Crystal, System, Functional, Remark, Spin moment of the ferromagnetic slab after coating minus that before [μB per molecule]
clean Ni(111) single-crystal surface, "ordered monolayer of the phosphonic acid C11H26NO3P (R-PO(OH)2 → RPO3H* + ½ H2, R = 11-aminoundecyl), 3.85 × 10¹⁴ molecules/cm², 1 per cell", rev-vdW-DF2, not checked against measurements; uncertain by about 0.2 μB, 0.2
clean Co(0001) single-crystal surface, "ordered monolayer of the phosphonic acid C10H6F17O3P (R-PO(OH)2 → RPO3* + H2, R = 1H,1H,2H,2H-perfluorodecyl), 2.72 × 10¹⁴ molecules/cm², 1 per cell", BEEF-vdW on rev-vdW-DF2 geometries, not checked against measurements; uncertain by about 0.2 μB, 0.2